Calculated properties

| crystal | space group | case | theory | remark | electron effective mass [m_e] |
|---|---|---|---|---|---|
| C4H8N3O4As | P1 | at 0.5 GPa | rVV10 | doubtful | 4.43 |
| trigonal Al5As4InP2 | P3m1, #156 | - | DFT (LDA) | - | 0.34 |
| trigonal BeCd5Se6 | P3m1, #156 | - | DFT (PBEsol) | - | 0.08 |
| tetragonal Cl5Cs2Tl | I4mm, #107 | -0.75% axial strain in the [110] direction | WC | - | 0.72 |